Calculated properties

- Li2PaMoO6 [P-1, No. 2]: DFT-r2SCAN electron mass (at 26° from [11−1]) 3.0 m_e, electron mass (at 16° from c) 5.5 m_e, electron mass (at 17° from the normal to the ac plane) 8.9 m_e
- La5P4S [I4/mmm, No. 139]: r2SCAN+rVV10 states at the Fermi level per eV per atom of its element (La 5d) 0.31, states at the Fermi level per eV per atom of its element (La 4f) 0.040, states at the Fermi level per eV per atom of its element (P 3p) 0.054, states at the Fermi level per eV per atom of its element (S 3p) 0.031
- PdPtZn [Pm]: DFT-r2SCAN resistivity times mean free path along worst axis 15.7 ×10⁻¹⁶ Ω m²
- Sc4Pd2Pt [R-3m, No. 166]: DFT-r2SCAN wavelength (dip in reflectance) 440 nm, reflectance (dip in reflectance) 28 %